DFT results

Compound; System; Functional; Minimum O-W distance [Å]; O solute Bader net charge [e]; Expansion normal to the boundary relative to the clean boundary [Å]
O at the Σ3 (111)[1-10] symmetric tilt grain boundary in bcc W; interstitial, 2.87 solute atoms per nm²; r2SCAN; 2.14; -1.29; 0.06